DFT results

- tetragonal SrCrHO2 (P4/mmm, No. 123): r2SCAN volumetric mass density 5.23 g/cm3, cohesive energy (E_coh) 4.80 eV atom⁻¹
- (S4)(PF6)2 (C2/m): r²SCAN+D4 volumetric mass density 2.63 g/cm3, formation energy ΔEcp relative to the most competing phases 7 meV/atom
- monoclinic Ba3Co3O8 (P2_1/m, No. 11): r²SCAN+U volumetric mass density 6.05 g/cm3
- rhombohedral FeAl3O6 (R-3, No. 148): r²SCAN+U volumetric mass density 4.32 g/cm3
- hexagonal KBeSi (P-6m2, No. 187): r2SCAN volumetric mass density 1.78 g/cm3, cohesive energy (E_coh) 2.82 eV atom⁻¹, DOS(EF) 0.53 per eV per atom
- hexagonal NaTlS2 (P6_3/mmc, No. 194): r2SCAN volumetric mass density 5.35 g/cm3, cohesive energy (E_coh) 2.93 eV atom⁻¹
- AgPS3 (C2/m): r²SCAN+D4 volumetric mass density 3.69 g/cm3, formation energy ΔEcp relative to the most competing phases 1 meV/atom
- cubic TiAuAl (F-43m, No. 216): r2SCAN volumetric mass density 8.08 g/cm3, formation energy ΔEcp relative to the most competing phases 42 meV/atom, cohesive energy (E_coh) 4.41 eV atom⁻¹